Computed values

| compound | symmetry | method | energy of formation [eV/atom] |
|---|---|---|---|
| RbScS2O8 | P-3 | r²SCAN | -2.22 |
| YZnSbTe | R3m | r2SCAN+rVV10 | -0.71 |